Calculated properties

Eu:HfO$_{2}$ in the antipolar Pbca phase, 6.25 cation% Eu, with compensating V_O on 1.56% of O sites (zero pressure, one Hf$_{30}$Eu$_{2}$O$_{63}$ SQS) was studied in DFT-PBEsol (remark: not checked against measurements), where its total energy difference with respect to the polar Pca2_1 polymorph equals -11.0 meV per formula unit.
The reaction Si4H10(g) → Si2H5* + Si2H5* (dissociative adsorption) at the two atoms of one dimer (bare Si and bare Si) on H-terminated Si(001)-(2×1) except at the reaction site (cell cross-section 2.36 nm² parallel to the surface) was studied in transition-state theory on r2SCAN+rVV10 (remark: this method missed its lab check on barriers; a lower path may exist), where its log10 of the rate constant in s⁻¹ from the adsorbed state at 800 °C equals 10.7 and its log10 of the rate constant in s⁻¹ from the adsorbed state at 1000 °C equals 11.1.
Within r2SCAN ΔSCF, a nearest-neighbor Ge$_\text{Y}$–Va$_\text{O}$ pair in bixbyite yttrium oxide (charge +3, on the Y site with 6 O at 2.25 to 2.33 Å, atom: Y with 5 O at 2.12 to 2.43 Å, 2.5 Å from the defect) (remark: such values missed their lab check, which had only other elements) is found to have an Y 3d core-level shift relative to the same site in the perfect crystal of 1.16 eV, an Y 3d core-level binding energy shift relative to the average over Y sites in the perfect crystal of 1.24 eV, an Y 3d initial-state CLS vs. the equivalent site in defect-free bulk of 1.22 eV and a final-state relaxation contribution to the Y 3d BE shift from the perfect-lattice value at the same site of -0.06 eV.
The reaction NH3 → NH2* + H* (dissociative adsorption) on adsorbate-free InAs(110) (cell cross-section 1.57 nm² parallel to the surface) was studied in rev-vdW-DF2//r2SCAN+rVV10 (remark: r2SCAN+rVV10 missed its lab check on barriers), where its surface reaction barrier from the adsorbed reactant, E$_{act}$ equals 2.02 eV, its transition-state energy relative to the separated reactants equals 1.03 eV and its activation energy for the back reaction equals 0.40 eV.
SiH$_{3}$N(CH$_{3}$)$_{2}$(a) → SiH$_{2}$N(CH$_{3}$)$_{2}$(a) + H(a) on Si-terminated TaSi$_{2}$(10-12) predosed to a coverage of 7.9 Br atoms/nm² (1.53 nm² of surface per periodic cell) was studied in optB88-vdW//rev-vdW-DF2 (remark: the same calculation in rev-vdW-DF2 missed its lab check on clean surfaces' barriers; the layer has a lower arrangement that the search missed; the surface itself rearranges; the layer rearranges into a higher form than its reference, and a lower one may exist; may include a further rebuilding of the surface), where its E$_{TS}$ − E(gas-phase reactant) equals 0.99 eV.
Within binary-encounter-Bethe (BEB) theory on G0W0 levels//ωB97X-D3(BJ), gaseous IMe (name: 1,3-dimethylimidazol-2-ylidene) (remark: this method missed its lab check) is found to have a σ$_{max}$ (total electron-impact ionization) of 17.0 Å².
Within DFT (r2SCAN), the Ag$_\text{i}$ defect in ferroelectric lithium niobate (remark: the spin is unsure; a lower state may be missing; the guest may have taken a host atom's site) is found to have a number of unpaired electrons per defect of charge +5 of 0.0, a number of unpaired electrons per defect of charge +4 of 1, a number of unpaired electrons per defect of charge +2 of 1, a number of unpaired electrons per defect of charge +1 of 0.0, a local magnetic moment on the Ag atom in charge state +4, within its PAW sphere of 0.30 μB and a local magnetic moment on the Ag atom in charge state +2, within its PAW sphere of 0.45 μB.
Within rev-vdW-DF2, the reaction MoHCp(CO)3* → MoHCp(CO)2* + CO* on Mo(110) precovered with 11.4 O per nm² (1.75 nm² of surface per periodic cell) (remark: the layer has a lower arrangement that the search missed) is found to have a transition-state Mo–C bond length for the bond being broken of 2.77 Å, a transition-state imaginary-mode wavenumber with immobile slab atoms, sign dropped of 12 1/cm, a net Bader charge of the adsorbate at the transition state of -1.20 e and a zero-point energy contribution to the forward activation barrier of 0.00 eV.
Si on C's site next to Ti on Si's site in 4H-SiC (P63mc) (4H polytype, charge +1, spin 1/2, on the quasi-cubic site of C and the quasi-cubic site of Si, about C3v symmetry, nucleus: Si with 4 C at 1.84 to 1.98 Å and 1 Ti at 2.57 Å, 4.62 Å from the atom with the most spin, mean of 3 alike) was studied in r2SCAN on HSE06 geometries, where its Voronoi atomic spin population ρ equals 0.015 electrons.
Within r2SCAN + T-matrix and Boltzmann transport, the Cl$_\text{P}$ defect in indium phosphide (neutral, Cl relaxed off-center, resembling a vacancy-interstitial pair) (remark: this method missed its lab check; rough, as an atom is too loosely held to be harmonic) is found to have a phonon thermal conductivity at 300 K and a defect density of 1 × 10¹⁷ cm⁻³ of 62.5 W/(m K), a 300 K lattice thermal conductivity at a defect density of 1E18 cm-3 of 53.3 W/(m K), a k$_{L}$ (300 K, defect conc. 1e19 cm⁻³) of 32.7 W/(m K) and a phonon thermal conductivity at 300 K and a defect density of 1 × 10²⁰ cm⁻³ of 13.6 W/(m K).
A Ga atom (with a share of the trapped electrons; neighbours O at 1.86, 1.92 and 1.99 Å; nearest metal Ga at 2.47 Å; 1.73 Å from the defect) at an O vacancy (charge 0; the missing O was bonded to 3 Ga; nearest metals Ga at 1.5 Å, Ga at 1.7 Å, Ga at 2.5 Å, Ga at 3.3 Å and Ga at 3.5 Å) in amorphous multicomponent oxide with In, Ga and Zn cations in a mole ratio of 1:4:1 was studied in LAK on r2SCAN geometries (remark: such values missed their lab check; a learned potential made the glass; the sign means little, as η is near 1), where its ⁷¹Ga quadrupole coupling constant (C_Q) equals -27.6 MHz and its asymmetry η$_{Q}$ of the quadrupole coupling tensor equals 0.89.
A Zn atom (bonded to 4 O at 1.93 to 1.99 Å) in amorphous multicomponent oxide with In, Ga and Zn cations in a mole ratio of 5:1:6 (quenched, defect-free, sample ID 7) was studied in HSE06 on r2SCAN geometries (remark: such values missed their lab check; a learned potential made the glass), where its electric quadrupole interaction constant C_Q(⁶⁷Zn) equals -20.6 MHz.